{"compound": "Ga4Ge2SeS", "space_group": "I-4", "method": "SevenNet-0 (machine-learned potential)", "bulk modulus [GPa]": 41}
{"compound": "Al3ScGe2Se2", "space_group": "I4/mmm", "method": "r²SCAN", "bulk modulus [GPa]": 75}
{"compound": "Al2Si2S3O3", "space_group": "P1", "method": "r²SCAN", "bulk modulus [GPa]": 106}
{"compound": "MgNi2Te3", "space_group": "P6322", "method": "WC", "bulk modulus [GPa]": 83}
{"compound": "La3Mn2N5", "space_group": "Immm", "method": "GGA-PBEsol", "remark": "not the ground state", "bulk modulus [GPa]": 162}
{"compound": "Sr4PSbI2", "space_group": "P2/m", "method": "PET-MAD-S 1.6 (machine-learned potential)", "bulk modulus [GPa]": 27}
{"compound": "AlTa3C", "space_group": "Cmcm", "method": "GGA-PBEsol", "bulk modulus [GPa]": 218}
{"compound": "CuBaSi", "space_group": "P2_13", "method": "PET-MAD-S 1.6 (machine-learned potential)", "bulk modulus [GPa]": 57}
{"compound": "TiV5", "space_group": "Cmmm", "method": "MEAM (force field)", "bulk modulus [GPa]": 148}
{"compound": "BiIn4Ag", "space_group": "Pm", "method": "MACE-MPA-0 (machine-learned potential)", "bulk modulus [GPa]": 37}
{"compound": "AuAg2K3As2", "space_group": "C2/m", "method": "HSE", "bulk modulus [GPa]": 24}
{"compound": "PtNi2CuTi8", "space_group": "I4/mmm", "method": "PET-OMat-S (machine-learned potential)", "bulk modulus [GPa]": 137}
{"compound": "Sn2ZrS2Se4", "space_group": "Cm", "method": "rVV10", "bulk modulus [GPa]": 32}
{"compound": "Li3NaH4Se4", "space_group": "P2", "method": "PET-OMAD-S (machine-learned potential)", "bulk modulus [GPa]": 16}
{"compound": "Zn2HgMgTe3Se", "space_group": "Cm", "method": "PET-OMat-S+D3(BJ) (machine-learned potential)", "bulk modulus [GPa]": 45}
{"compound": "IrTaGe", "space_group": "F-43m", "method": "PET-MAD-S 1.6 (machine-learned potential)", "bulk modulus [GPa]": 189}
{"compound": "Al4AgCuNi6", "space_group": "I4/mmm", "method": "HSE", "bulk modulus [GPa]": 157}
{"compound": "InZn6Ba2", "space_group": "P-3m1", "method": "SevenNet-l3i5 (machine-learned potential)", "bulk modulus [GPa]": 36}
{"compound": "MoNb5N6", "space_group": "P-31m", "method": "PET-MAD-S 1.6 (machine-learned potential)", "bulk modulus [GPa]": 289}
{"compound": "Y6PtZn5", "space_group": "Cmmm", "method": "PET-MAD-S 1.6 (machine-learned potential)", "bulk modulus [GPa]": 69}
{"compound": "Ba2Ag", "space_group": "P-3m1", "method": "GGA-PBEsol", "bulk modulus [GPa]": 11}
{"compound": "Sn6AuPd8", "space_group": "R-3", "method": "PET-OMat-S (machine-learned potential)", "bulk modulus [GPa]": 99}
{"compound": "Ca4GeTe4S", "space_group": "I4", "method": "PET-OMAD-S (machine-learned potential)", "bulk modulus [GPa]": 41}
{"compound": "Pt3PdGe2", "space_group": "Pmc2_1", "method": "r²SCAN", "bulk modulus [GPa]": 182}